Computed values

Within ωB97X-D3(BJ), gaseous GeMe3I⁺ (doublet, cation of: iodotrimethylgermane) is found to have a distance between the central Ge atom and a coordinating C atom of 1.923 Å, a r(Ge-I) of 2.723 Å, a smallest C–Ge–C bond angle of 117 degrees, a maximum C-Ge-C angle of 118 degrees, a minimum C-Ge-I angle of 96 degrees and a largest carbon–germanium–iodine bond angle of 101 degrees.
Within ωB97X-D3(BJ), gaseous GeMe3 (name: trimethylgermanium) is found to have a distance between the central Ge atom and a coordinating C atom of 1.964 Å and a C–Ge–C interatomic angle of 109 degrees.
gaseous GeMe3(OtBu) (name: (tert-butoxy)trimethylgermane) was studied in ωB97X-D3(BJ), where its distance between the central Ge atom and a coordinating C atom equals 1.950 Å, its r(Ge-O) equals 1.790 Å, its C–Ge–C interatomic angle equals 111 degrees, its minimum C-Ge-O angle equals 102 degrees and its largest carbon–germanium–oxygen bond angle equals 113 degrees.
Within PBE0-D3(BJ), gaseous Ge(dmp)2 (dmp: 3-dimethylaminopropyl) is found to have a Ge-C bond distance, center to ligand of 2.045 Å, a closest Ge-N separation between the central atom and its ligands of 2.430 Å, a max. Ge-N bond length (central atom to ligand) of 2.488 Å, an intrinsic atomic orbital charge on the central Ge of 0.25 e and a Bader partial charge on the Ge centre of 0.81 e.